Simulation summary

formula  case  method  remark  ⁶³Cu A-tensor eigenvalue with the smallest absolute value [MHz]  ⁶³Cu principal hyperfine coupling constant (intermediate in magnitude) [MHz]  principal copper-63 hyperfine component of greatest magnitude [MHz]  core-polarization contribution to the isotropic hyperfine coupling constant of ⁶³Cu [MHz]
baddeleyite-type HfO2  aluminum replacing hafnium next to copper at an interstitial site, charge +3, spin 1/2, about C1 symmetry, nucleus: Cu with 5 O at 1.80 to 2.36 Å, 1 Al at 2.53 Å and 1 Hf at 2.68 Å, part of the defect, 3.24 Å from the atom with the most spin  HSE06 hybrid DFT  transition-metal guests' couplings missed their lab check  -0.84  1.17  -4.82  0.24